r²SCAN run on a-InGaZnO4 (cooling rate 3 K/ps), O atom (neighbours Ga at 1.86 Å (which has 3 O), Zn at 1.95 Å (4 O), Zn at 2.09 Å (5 O), In at 2.27 Å (6 O); 3.51 Å from the defect) at an O vacancy holding one H (charge 0; as H on metal; the missing O was bonded to 1 In, 1 Ga and 1 Zn; nearest metals Ga at 2.0 Å, In at 2.0 Å, Zn at 2.1 Å, Zn at 2.8 Å and Ga at 3.0 Å) (remark: not checked against measurements; a learned potential made the glass; it may ionize in a larger cell; this form is never the stable one in HSE06) finished: isotropic ¹⁷O hyperfine constant a_iso = -44.8 MHz, smallest-magnitude principal value of the ¹⁷O hyperfine tensor = -37.4 MHz, intermediate-magnitude principal value of the ¹⁷O hyperfine tensor = -37.6 MHz, ¹⁷O HFC tensor principal value of greatest magnitude = -59.6 MHz
r²SCAN run on wurtzite AlN containing 8.33 at.% lutetium relative to total cations, (0001) film, equibiaxial strain +2%, one SQS realization, cell contents Al44Lu4N48 (remark: not checked against measurements) finished: a = 3.224 Å, c lattice parameter = 4.945 Å
non-spin-polarized r2SCAN+rVV10//rev-vdW-DF2 run on reaction of adsorbed NH with adsorbed O to form adsorbed OH and adsorbed N on molybdenum (110) (remark: the same calculation in rev-vdW-DF2 missed its lab check; these minima needn't be the lowest) finished: forward barrier height from the neighbouring reactant-side minimum to the transition state = 1.599 eV, reverse barrier from the local minimum just after the transition state = 0.654 eV
PBEsol on r2SCAN+rVV10 geometries run on a (100) superlattice of rutile TiO2 and SiO2, 3 and 3 cation planes in turn, stress-free, space group P2/m, the ideal rutile cell's axes (remark: this method missed its lab check) finished: aa component of the electronic dielectric tensor = 5.08, b-axis optical permittivity = 5.28, ε∞ along c = 6.56
r2SCAN+rVV10 run on tetragonal polymorph of HfO2 (P42/nmc) with tin replacing 6.25% of the host cations, epitaxially strained to the (001) plane of the polar phase at -2% biaxial strain, in its own lowest-energy orientation, single Hf30Sn2O64 SQS (remark: the tetragonal cell is distorted, and is tetragonal only on average) finished: effective coordination number (ECN) of Sn = 5.8, mean interatomic distance from Sn to its bonded neighbors = 2.047 Å, effective coordination number (ECN) of Hf = 6.4, mean interatomic distance from Hf to its bonded neighbors = 2.115 Å, effective coordination number (ECN) of O = 3.2, mean interatomic distance from O to its bonded neighbors = 2.112 Å
DD-r2SCAN run on beta-Ga2O3 [C2/m], Os on Ga's site, in its lowest form at each charge (remark: not checked against measurements) finished: relaxation volume (charge state +2, electron reservoir at the VBM) = 4.0 Å3, relaxation volume of the defect with charge +2, electron chemical potential at the CBM = 18.3 Å3
ωB97M-V/SMD//B3LYP-D4 run on SiH2(GeH3)-GeH3 + NH4⁺/F⁻ (aqueous Si–Ge cleavage, SiGe cluster model), 1 M pre-complexed etchant, +3 explicit H2O, direct reaction, no adduct formed (remark: this method missed its lab check; rough, as its top isn't a saddle; a lower path may exist; ωB97M-V's barriers for Ge and SiGe are far above those from measured etch rates) finished: gas-phase ΔEel part of the activation Gibbs energy at 25 °C = 173.2 kJ/mol, continuum solvation contribution to ΔG‡ at 25 °C = -124.2 kJ/mol, ΔZPVE term in ΔG‡ (25 °C) = -1.9 kJ/mol, thermal enthalpy contribution to ΔG‡ at 25 °C = 6.7 kJ/mol, entropy term (-TΔS) of the free energy barrier at 25 °C = 36.6 kJ/mol
ωB97M-V//ωB97X-D3(BJ) run on the gas-phase dissociative electron attachment e⁻ + ZnEt(OH) → ZnEt + OH⁻ (remark: not checked against measurements) finished: thermochemical threshold at 0 K = 2.61 eV
PBE0-D3(BJ)//ωB97X-D3(BJ) run on NH2⁻ + Si(NH2) fragmentation channel in DEA to gaseous Si(NH2)2 (remark: not checked against measurements) finished: thermochemical threshold at 0 K = 3.59 eV
RPBE//rev-vdW-DF2 run on Mo(OH)(ads) → MoO(ads) + H(ads) on Si-terminated Mo3Si(110) (remark: the barrier may be too low, as DFT didn't follow the whole path) finished: activation energy (Ea) relative to the adsorbed reactant state = 1.41 eV
RPBE//rev-vdW-DF2 run on BHCl on W(110) (remark: the same calculation in rev-vdW-DF2 missed its lab check) finished: energy of formation from BH3(g), HCl(g) and H2(g) = -2.52 eV
PW6B95-D3(BJ)//ωB97X-D3(BJ) run on gas-phase formation of RuOClF3 and AlCl2F from RuOF4 and AlCl3 via ligand exchange (remark: not checked against measurements) finished: ΔH of reaction at 298 K = -66.6 kJ/mol
r2SCAN on HSE06 geometries run on beta-Si3N4, Y_Si defect, charge +1, spin 1, about Cs symmetry, nucleus: Si with 4 N at 1.73 to 1.75 Å, 3.32 Å from the atom with the most spin, mean of 2 alike finished: spin density integrated over the atom's Voronoi cell = 0.001 electrons
binary-encounter-Bethe (BEB) theory on Hartree-Fock orbitals with an ωB97M-V threshold run on gaseous Zr(MeCp)Me, name: methyl(methylcyclopentadienyl)zirconium (remark: not checked against measurements; Hartree-Fock's electronic state may differ from DFT's) finished: Maxwell-averaged electron ionisation rate coefficient ⟨σv⟩ at Te = 2 eV = 2.5e-15 m³/s, Maxwell-averaged electron ionisation rate coefficient ⟨σv⟩ at Te = 3 eV = 1.1e-14 m³/s, Maxwell-averaged electron ionisation rate coefficient ⟨σv⟩ at Te = 5 eV = 4.7e-14 m³/s, Maxwell-averaged electron ionisation rate coefficient ⟨σv⟩ at Te = 10 eV = 1.9e-13 m³/s
r2SCAN+rVV10 run on a rearranged form of bare monoclinic HfO2(001), after adsorbing 11.4 HBr per nm², 1.05 nm² cell (remark: a rebuilt layer, which a real surface needn't reach) finished: mean net atomic charge (Bader) before modification, surface O that gains 1 added H neighbors = -1.32 e, final-state mean Bader charge of surface oxygen bonded to 1 added H = -1.33 e, mean O–Hf back-bond length before modification, for back bonds that stay intact, surface O bonded to 1 of the added H = 2.102 Å, average backbond length to Hf after the modification for surface O bound to 1 of the added H (intact backbonds only) = 2.158 Å
transition-state theory on optB88-vdW//r2SCAN+rVV10 run on amorphous TiO2 with 4.1 OH per nm², reaction [C6H6N]* + MoCl5 → Cl* + [C6H6N]MoCl4 at a full inhibitor layer of aniline (bound by aniline + OH* → C6H6N* + H2O; 2.7 per nm²), less one molecule per cell,, 1.46 nm² cell, gas at 10 Pa (remark: not checked against measurements; from a constrained structure, not a true saddle; one patch of a glass that a learned potential made; the products lie above the transition state; with estimated vibrations) finished: kB T² d ln k/dT for the reaction from the adsorbed state at 400 °C = 0.15 eV, log10[k(400 °C)/s⁻¹] for the adsorbed precursor state reacting = 12.1, log10 of the reaction probability per surface collision at 400 °C = 0.0
GGA-PBEsol run on Ru adatom on Ru(0001) at a B step with a triangular microfacet and Sn at every third edge site (remark: the same calculation in r2SCAN+rVV10 missed its lab check on metal adatoms; functionals disagree on its spin; the added element's arrangement is assumed) finished: E_ads at the step foot (vs. free atom, negative = bound) = -6.789 eV
HSE06 + Boltzmann transport with a constant mean free path run on La2Ni2In [P4/mbm], r2SCAN-relaxed structure (remark: not checked against measurements) finished: orbital MR (B ⊥ I, Bλ = 100 T nm, three-axis average) = 3.4 %, orbital MR (B ⊥ I, Bλ = 1000 T nm, three-axis average) = 70 %, orbital LMR at B × MFP = 100 T nm (mean of three axes) = 1.4 %, orbital LMR at B × MFP = 1000 T nm (mean of three axes) = 22 %
r2SCAN+rVV10 run on wurtzite AlN containing 33.3 at.% lutetium relative to total cations, fully relaxed, single Al32Lu16N48 SQS, single domain (remark: this method missed its lab check) finished: d33 = 17.3 pm/V, d31 = -7.0 pm/V, d15 = -3.5 pm/V, substrate-clamped piezoelectric response d33,f along c = 9.47 pm/V
harmonic transition-state theory on optB88-vdW//rev-vdW-DF2 run on reaction Mo(Cp)* + H* → Mo* + CpH* on Si-terminated tetragonal MoSi2(112) (remark: the same calculation in rev-vdW-DF2 missed its lab check on barriers; the saddle is only one stage's, and another may be higher; a much lower path may exist; DFT didn't follow the whole path) finished: log10 of the forward rate constant in s⁻¹ at 200 °C, per site at unit coverages = -17.2, log10 of the forward rate constant in s⁻¹ at 300 °C, per site at unit coverages = -12.0, log10 of the forward rate constant in s⁻¹ at 400 °C, per site at unit coverages = -8.3, lg(k_rev/s⁻¹) at 300 °C, site-normalised, unit coverages = 6.7
PBE0-D3(BJ)//ωB97X-D3(BJ) run on gas-phase dissociative electron attachment e⁻ + PHEt → PEt⁻ + H (remark: not checked against measurements) finished: thermochemical threshold at 0 K = 2.45 eV
PBE0-D3(BJ)//ωB97X-D3(BJ) run on the gas-phase ion-pair formation e⁻ + CHClBrI → CHBrI⁺ + Cl⁻ + e⁻ (remark: not checked against measurements) finished: thermochemical threshold at 0 K = 7.53 eV
scalar-relativistic LDA run on an isolated pair of neutral Ca and Ir atoms, lowest electronic state found, relative to the separate atoms (remark: not checked against measurements; lacks spin-orbit coupling, which matters here) finished: two-body interaction energy at 1.6 Å separation = 1.461 eV, two-body interaction energy at 1.8 Å separation = -2.807 eV, two-body interaction energy at 2 Å separation = -3.921 eV
B2GP-PLYP-D3(BJ)//ωB97X-D3(BJ) run on the gas-phase dissociative ionization e⁻ + CH2FCN → CHFCN⁺ + H + 2 e⁻, parent molecule: fluoroacetonitrile (remark: this method's mean absolute error is over its lab check's limit) finished: thermochemical threshold at 0 K = 13.64 eV
PBEsol ΔSCF on r2SCAN+rVV10 geometries run on clean (110) surface of NiAl, surface Al atom (bonded to 6 Ni and 4 Al, and to Cl of the adsorbate; level with the adsorbate-free surface's top heavy atom) beside reacted SiHCl3 (split into Cl2HSi (on Ni) and Cl (on Al and Ni)), adsorbed at a surface density of 1.08 × 10¹⁴ per cm² (remark: its lab check passed, but had no case like this; its calibration, in a metal, may not carry over; other products may be lower) finished: Al 2p3/2 XPS peak position on a Fermi-referenced binding-energy scale calibrated with one measured line = 72.95 eV
r2SCAN+rVV10 run on clean NiSi(010) surface (indexed in Pnma with b as the shortest axis), surface Ni atom (bonded to 4 Si, and to 2 C of the adsorbate; 0.2 Å above the adsorbate-free surface's top heavy atom) beside reacted MgCp2 (split into C5H5Mg (on Ni) and C5H5 (on Ni and Si)), adsorbed at a surface density of 0.89 × 10¹⁴ per cm² (remark: the thin slab distorts; the surface is metastable, as it has a lower form; other products may be lower) finished: shortest Ni-Si bond distance = 2.22 Å, distance from Ni to its farthest bonded Si neighbor = 2.35 Å, shortest Ni–C bond length to the adsorbate = 2.20 Å, maximum Ni–C bond distance to the adsorbate = 2.23 Å
HSE run on 4H-SiC, Mo_i defect, M_tot = 3 μ_B at q = +3, M_tot = 2 μ_B at q = +2 (remark: the spin is unsure) finished: ΔQ (+3/+2) = 0.95 amu^½ Å, max. atomic displacement, +3/+2 = 0.07 Å
HISS run on H at an interstitial site in amorphous In-Ga-Zn oxide (In:Ga:Zn = 5:1:6 at. ratio), model 3 (162 atoms/cell), Fermi level at EC, reservoir ½H2 (remark: a learned potential made the glass; not checked against measurements) finished: defect formation energy at the lowest-energy site, q = +1 = -1.01 eV, E_form at the most stable site (q = -1, hydride only for q = -1) = 0.60 eV
LAK on r2SCAN geometries run on amorphous InGaO_x (In/Ga = 3/1), O atom (bonded to 2 Ga; to 1 In and 2 Ga without the defect; 2.39 Å from the defect) at an O vacancy holding one H (charge +1; as H on metal; the missing O was bonded to 1 In and 2 Ga; nearest metals Ga at 2.1 Å, In at 2.3 Å, Ga at 2.7 Å, Ga at 3.3 Å and In at 3.5 Å) (remark: such values missed their lab check; a learned potential made the glass) finished: nuclear quadrupole coupling constant C_Q of ¹⁷O = -4.25 MHz
dielectric-dependent range-separated hybrid r2SCAN run on an adatom of Li on free-standing monolayer h-BN (remark: a further charge may be stable) finished: ground-state charge for electron chemical potential at midgap = 1 e, most positive stable charge state = 1 e, lowest accessible stable charge state q = 0.00 e
r2SCAN with HSE06 band edges run on ceria (CeO2) [Fm-3m], Nb_Ce defect (remark: a further charge may be stable; this method missed its lab check) finished: only stable charge state q = 1 e
r2SCAN+rVV10 run on H_S in free-standing monolayer GaS (remark: such values missed their lab check) finished: charge-state transition level (1+/0) referenced to the VBM = 1.27 eV, charge-state transition level (1+/0) under the CBM = 1.54 eV, (+1/0) charge transition level relative to the vacuum level = -5.23 eV, charge-state transition level (0/1−) referenced to the VBM = 1.68 eV, charge-state transition level (0/1−) under the CBM = 1.12 eV, (0/-1) charge transition level relative to the vacuum level = -4.81 eV